Calculated properties

Within revPBE, orthorhombic platinum silicide (Pnma, #62) is found to have a N(E) within ~0.2 eV of E_F of 0.226 states/eV per atom.

the (112̄0) NiAs-type chromium antimonide surface (t_film = 5.9 Å) was studied in PBE, where its N(E) within ~0.2 eV of E_F equals 0.540 states/eV per atom, its DOS spin polarization near E_F equals 40.24 % and its highest spin moment of any atom equals 3.884 μ_B.

Within PBE+D4, a 2D form of In₂Al₂Se₃Te₃ (Pm, #6) (layer number N = 1) is found to have a N(E) within ~0.2 eV of E_F of 0.088 states/eV per atom.

the (010) Ni₂GeSi surface (Pmc2₁, #26) (t_film = 5.6 Å) was studied in LDA, where its N(E) within ~0.2 eV of E_F equals 0.625 states/eV per atom.

The (10-10) surface of Hf2CN (P-3m1) (10.9 Å film) was studied in WC, where its N(E) within ~0.2 eV of E_F equals 0.486 states/eV per atom.

the palladium nickel silicide PdNiSi₂ (Pmn2₁, #31) was studied in PBE, where its N(E) within ~0.2 eV of E_F equals 0.249 states/eV per atom.

A (100) slab of CuAl₆ intermetallic (C2/m, #12) (t_film = 5.6 Å) was studied in LDA, where its N(E) within ~0.2 eV of E_F equals 0.512 states/eV per atom.

Within PBE, a (110) slab of nickel palladium silicide NiPdSi (F4̄3m, #216) (t_film = 5.9 Å) is found to have a N(E) within ~0.2 eV of E_F of 0.332 states/eV per atom.

NiAgCu₂Al₂ intermetallic (P4mm, #99) was studied in PBE, where its N(E) within ~0.2 eV of E_F equals 0.309 states/eV per atom.

Hf₃SSe₃Te₂ (Cm, #8) was studied in rev-vdW-DF2, where its N(E) within ~0.2 eV of E_F equals 0.159 states/eV per atom.

Within r²SCAN+SOC, the (010) surface of IrGe (Pnma) (7.1 Å film) is found to have a N(E) within ~0.2 eV of E_F of 0.504 states/eV per atom.

Ti₂BC (P2₁/m, #11) was studied in rev-vdW-DF2, where its N(E) within ~0.2 eV of E_F equals 0.415 states/eV per atom.

Within PBE, a slab cut parallel to the (010) plane of hafnium zirconium silicide HfZrSi₂ (~11 Å thick, indexed on the ordered crystal's axes, outermost Zr replaced by Nb) is found to have a N(E) within ~0.2 eV of E_F of 0.671 states/eV per atom.

Within PBEsol, the (001) surface of TaNi2 (I4/mmm) (15.6 Å film) is found to have a N(E) within ~0.2 eV of E_F of 0.580 states/eV per atom.

the (010) HfZr₂CN₂ surface (Immm, #71) (t_film = 9.2 Å) was studied in revPBE, where its N(E) within ~0.2 eV of E_F equals 0.246 states/eV per atom.

Within LDA, a 2D form of copper tin sulfide CuSnS₂ (P4mm, #99) (layer count 5) is found to have a N(E) within ~0.2 eV of E_F of 0.330 states/eV per atom.

The (001) surface of TiMoSi4 (P2/c) (8.9 Å film) was studied in LDA, where its N(E) within ~0.2 eV of E_F equals 0.580 states/eV per atom.

A sheet of MnGaAlSe4 (R3m) (1 layer) was studied in PBE+D3(BJ), where its N(E) within ~0.2 eV of E_F equals 0.267 states/eV per atom, its DOS spin polarization near E_F equals 23.18 % and its highest spin moment of any atom equals 3.961 μ_B.

Within PBE, Ta2NbC3 (Immm) is found to have a N(E) within ~0.2 eV of E_F of 0.314 states/eV per atom.

RuIrGeSi (P4mm) was studied in PBEsol, where its N(E) within ~0.2 eV of E_F equals 0.469 states/eV per atom.

A (110) slab of iron nickel boride FeNiB (Fmmm, #69) (t_film = 7.1 Å) was studied in r²SCAN, where its N(E) within ~0.2 eV of E_F equals 0.648 states/eV per atom, its DOS spin polarization near E_F equals -38.11 % and its highest spin moment of any atom equals 3.015 μ_B.

A sheet of PdBr2 (R-3m) (2 layers) was studied in LDA, where its N(E) within ~0.2 eV of E_F equals 1.787 states/eV per atom.

Within PBE, the hafnium nickel silicide HfNi₂Si₂ (I4/mmm, #139) is found to have a N(E) within ~0.2 eV of E_F of 0.524 states/eV per atom.

the (112̄0) Si₃C surface (R3m, #160) (t_film = 9.9 Å) was studied in r²SCAN (remark: doubtful), where its N(E) within ~0.2 eV of E_F equals 0.202 states/eV per atom.

A 2D form of tungsten rhenium sulfide WReS₄ (Cm, #8) (layer number N = 1) was studied in LDA, where its N(E) within ~0.2 eV of E_F equals 0.487 states/eV per atom.

Within optB86b-vdW, the (010) Zr₂CSi surface (Pmc2₁, #26) (t_film = 15.1 Å) is found to have a N(E) within ~0.2 eV of E_F of 0.403 states/eV per atom.

A (010) slab of zirconium titanium silicide ZrTiSi₂ (Pmc2₁, #26) (t_film = 15.4 Å) was studied in LDA, where its N(E) within ~0.2 eV of E_F equals 0.636 states/eV per atom.

A (010) slab of cobalt nickel silicide CoNiSi₂ (Pmn2₁, #31) (t_film = 10.3 Å) was studied in r²SCAN, where its N(E) within ~0.2 eV of E_F equals 0.648 states/eV per atom.

Within r²SCAN, the (001) surface of Pd4Se (P-421c) (11.3 Å film) is found to have a N(E) within ~0.2 eV of E_F of 0.606 states/eV per atom.

A (100) slab of tantalum niobium nitride TaNbN (P4/nmm, #129) (t_film = 4.7 Å) was studied in PBE, where its N(E) within ~0.2 eV of E_F equals 0.784 states/eV per atom.

the (101̄0) h-zirconium ruthenium phosphide surface (P6̄2m, #189) (t_film = 16.7 Å) was studied in PBE, where its N(E) within ~0.2 eV of E_F equals 0.650 states/eV per atom.

A (100) slab of PdPb₂Sn₂ intermetallic (P2/c, #13) (t_film = 12.0 Å) was studied in PBEsol (remark: doubtful), where its N(E) within ~0.2 eV of E_F equals 0.464 states/eV per atom.